How well do first-principles methods describe UPt2Ge2 (P4/nmm)?

Band gap: calculated: HSE06 0.00 eV; LDA+SOC 0.00 eV; PBEsol+SOC 0.00 eV; MS-B86bl 0.00 eV; PBEsol 0.00 eV; LDA 0.00 eV; r2SCAN 0.00 eV | experiment: 0 eV (CaBe2Ge2 type, a metal, no gap)
Lattice constant c: calculated: PBEsol 9.97 Å | experiment: 9.752 Å (CaBe2Ge2 type)
Lattice constant a: calculated: PBEsol 4.255 Å | experiment: 4.33 Å (CaBe2Ge2 type)